Compound; Symmetry; System; Theory; Remark; Result
Na2YSbTe4; P2/m; -; vdW-DF-C09; -; hole mass (harmonic mean over directions) 0.292 m_e
Cd6SSe2Te3; C2/m; -; r²SCAN; -; volume 26 Å³ per atom
Pt5PbP; P4/mmm; (110) plane strained biaxially by -1.2%; GGA-PBEsol; -; calculated band gap 0.0 eV
La4IrRh3Au2; Cm; under uniaxial strain of +2.25% in the [100] direction; HSE; -; calculated band gap 0.0 eV
Ag5Li3; P4/mmm; +1% biaxial strain in (110), no Poisson relaxation; HSE; -; calculated band gap 0.0 eV
Ba3Sr2CaPd3Ag3; C2; -; rev-vdW-DF2; -; calculated band gap 0.0 eV
CsGeO6Br; P312; -; vdW-DF3-opt2; doubtful; hole mass (harmonic mean over directions) 7.316 m_e
V7Ir; I4/mmm; -; MACE-MPA-0 (machine-learned potential); -; "shear modulus (Hill average) 67.60 GPa; Young's modulus (Hill average) 183.2 GPa; elastic constant C11 295.1 GPa; elastic constant C12 185.7 GPa; elastic constant C13 153.1 GPa; elastic constant C33 324.2 GPa"
ordered Zr3Al0.5Ga0.5N; Amm2; -; DFT-LDA; -; density of states within about 0.2 eV of the Fermi level 0.625 states/eV per atom
Sc3CoAg2; Cmmm; (001) plane strained biaxially by +2.4%; r²SCAN; -; "density of states within about 0.4 eV of the Fermi level 0.733 states/eV per atom; energy relative to the unstrained cell 8.056 meV/atom; mean in-plane stress, positive in tension 2.958 GPa"
Na2CuSnCl6; R3; under 2 GPa pressure; MACE-MPA-0 (machine-learned potential); -; volume 24 Å³ per atom
MgNbFe2; Fm-3m; -; HSE; -; volume 16 Å³ per atom